Simulation summary

Task: estimate the CAM-B3LYP result for the lanthanum aluminum indium oxide La$_{2}$AlInO$_{6}$ (R$\bar{3}$).
Answer: calculated smallest direct gap 9.286 eV